First-principles data

At the hybrid DFT (HSE06) level, O vacancy near the amorphous Al₂O₃/amorphous SiO₂ interface (within non-crystalline Al₂O₃, 0.5 Å from interface no. 2) (remark: one site in one model; shallow levels aren't counted; includes a wider rearrangement of the stack; a lower structure may be missing) shows an equilibrium trap charge state with EF at Ev of a-Al₂O₃ of 2 e.